First-principles data

* Mn2Pd8S in Immm, no. 71: r2SCAN mean Bader charge (Mn) 0.96 e, mean Bader charge (Pd) -0.20 e, mean Bader charge (S) -0.32 e
* C13H18BrNO2S in P-1, no. 2: r2SCAN+rVV10 distance to the next valence band 0.02 eV
* BaAu3Sn in P4/nmm: r2SCAN permittivity at 633 nm (ε1) -4.8, permittivity at 633 nm (ε2) 13
* ScCu4Sn in F-43m, no. 216: r2SCAN volume 14.5 Å³/atom
* PdAu2 in C2/m: r2SCAN absorption of a small sphere in water (400 to 700 nm) 20 μm²/μm³, absorption of a small sphere in water (700 to 1350 nm) 5.5 μm²/μm³
* Co3Pd3Pt2 in Cmmm, no. 65: r2SCAN with spin–orbit coupling orbital moments (spins along b, Pt) 0.112 μB, orbital moments (spins along a, Pt) 0.111 μB
* Zr3Rh2Ir in Cmmm: r2SCAN states at the Fermi level per eV per atom of its element (Zr 4d) 0.85, states at the Fermi level per eV per atom of its element (Rh 4d) 0.75, states at the Fermi level per eV per atom of its element (Ir 5d) 0.59
* Tl2CeBiSe4 in P2/m, no. 10: r2SCAN+rVV10 electron effective mass 0.23 m_e
* KIn2TaCl8 in P-1, no. 2: r2SCAN+rVV10 hole mass (at 5° from [1−11]) 0.76 m_e, hole mass (at 19° from [1−1−1]) 1.2 m_e, hole mass (at 21° from [11−1]) 1.7 m_e
* Rb3Pr2PmO6 in C2/m, no. 12: HSE06 (remark: 4f levels left out) theoretical band gap 4.82 eV
* KCd4As3 in R-3m, no. 166: r2SCAN+rVV10 states at the Fermi level 0.010 per eV per atom
* La2PTe in R3m, no. 160: r2SCAN+rVV10 colour CIELAB (L*) 59, colour CIELAB (a*) 1, colour CIELAB (b*) -5, colour CIELAB (C*) 5